Simulation summary

We ran r2SCAN on a neutral O vacancy (next to 1 Au and 2 Mn) in monoclinic Au1 Mn1 O3 in P2_1/m, monoclinic (periodic cell with 30 atoms) (remark: not the ground state) and found that its average outward displacement of the defect's nearest neighbors is -0.125 Å and its maximum host-atom displacement Δr_max is 0.453 Å.

When a neutral Li-on-Fe antisite defect (site 3 of 3) in monoclinic Fe3 Li4 Nb1 O12 in P2, monoclinic (periodic cell with 40 atoms) is calculated with r2SCAN (remark: not the ground state), the average outward displacement of the defect's nearest neighbors is 0.195 Å and the maximum host-atom displacement Δr_max is 0.311 Å.